Simulation summary

When Sb6O7(SO4)2 (space group Ccc2) is calculated with DFT (r2SCAN), the highest thickness-shear piezoelectric coupling K² is 7.5 %, the largest effective transverse piezoelectric coefficient of a clamped film is 0.62 C m⁻² and the highest piezoelectric harvester figure of merit is 2.0 GPa.
When K$_4$SnTe$_2$Se$_2$ (space group Pnma, No. 62) is calculated with r2SCAN+rVV10, the average vibrational frequency of the potassium atoms is 101 cm⁻¹, the average vibrational frequency of the tin atoms is 143 cm⁻¹, the average vibrational frequency of the tellurium atoms is 78 cm⁻¹ and the average vibrational frequency of the selenium atoms is 116 cm⁻¹.
When holes in Sr2PtTiO6 (space group I4/m) is calculated with r2SCAN+SOC (remark: The undoped crystal's own electrons and holes change the coefficient by 10 μV/K or more up to 10¹⁸ per cm³ at 900 K, and the second set's often at heavier doping and lower temperature too. Those values hang on the gap, and on giving electrons and holes the same relaxation time. r2SCAN usually makes a gap too narrow. HSE06 gives these bands a gap of 2.48 eV), the absolute Seebeck coefficient S(T = 600 K) at doping level N = 1e+18 cm⁻³ is 788 μV/K, the absolute Seebeck coefficient S(T = 600 K) at doping level N = 1e+19 cm⁻³ is 590 μV/K, the absolute Seebeck coefficient S(T = 600 K) at doping level N = 1e+20 cm⁻³ is 393 μV/K and the absolute Seebeck coefficient S(T = 600 K) at doping level N = 1e+21 cm⁻³ is 200 μV/K.
When electrons in the conduction band of Ag$_3$CrO$_4$F (space group P$\bar{4}$3m, No. 215) is calculated with r2SCAN+SOC (remark: The undoped crystal's own electrons and holes change the coefficient by 10 μV/K or more up to 10¹⁸ per cm³ at 900 K, and the second set's often at heavier doping and lower temperature too. Those values hang on the gap, and on giving electrons and holes the same relaxation time. r2SCAN usually makes a gap too narrow. HSE06 gives these bands a gap of 2.45 eV), the absolute Seebeck coefficient S(T = 600 K) at doping level N = 1e+18 cm⁻³ is -782 μV/K, the absolute Seebeck coefficient S(T = 600 K) at doping level N = 1e+19 cm⁻³ is -584 μV/K, the absolute Seebeck coefficient S(T = 600 K) at doping level N = 1e+20 cm⁻³ is -386 μV/K and the absolute Seebeck coefficient S(T = 600 K) at doping level N = 1e+21 cm⁻³ is -201 μV/K.